DFT results

We ran r2SCAN on Al12 Co1 Mn1 (#38) and found that its stiffness coefficient c11 is 173 GPa, its stiffness coefficient c12 is 51.2 GPa, its stiffness coefficient c13 is 83.5 GPa, its stiffness coefficient c22 is 236 GPa, its stiffness coefficient c23 is 44.0 GPa and its stiffness coefficient c33 is 200 GPa.